Within TASK, an O vacancy near the interface of amorphous SiO2 on amorphous InGaZnO4 (3.0 Å into the amorphous SiO2 from interface 2, at a site bonded to 2 Si) (remark: one site in one model; shallow levels aren't counted) is found to have a most stable charge state over the full E_F range of the a-InGaZnO4 bandgap of 2 e.